As2TaNb3Ge4Sb2 [I4mm] by SevenNet-l3i5 (machine-learned potential) -> bulk modulus B<sub>0</sub> 152 GPa